Relaxed structures from a DFT study of the gas-phase abstraction Ir(EtCp)(CO)2 + H → Ir(cyclo[C(CHCH3)CHCHCHCH])(CO)2 + H2

They can include metastable forms and fragments. Learned potentials proposed many of the starting structures.

The reactants' complex (9 C, 10 H, 1 Ir and 2 O atoms, doublet), relaxed in ωB97X-D3(BJ):
22
pbc="F F F"
Ir 0.328 -0.63 -1.227
C -1.464 1.994 1.111
H -2.363 2.451 1.551
H -1.557 2.057 0.016
H -0.601 2.609 1.413
C -1.315 0.548 1.578
H -2.213 -0.032 1.312
H -1.252 0.526 2.681
C -0.105 -0.169 1.04
C 1.162 0.419 0.673
H 1.411 1.478 0.723
C 2.062 -0.628 0.335
H 3.091 -0.501 0.002
C 1.347 -1.86 0.381
H 1.756 -2.85 0.184
C 0.013 -1.569 0.846
H -0.775 -2.3 1.025
C -0.795 0.507 -2.161
O -1.509 1.191 -2.741
C 1.6 -0.785 -2.789
O 1.614 -0.677 -3.947
H -0.436 -1.779 -2.007
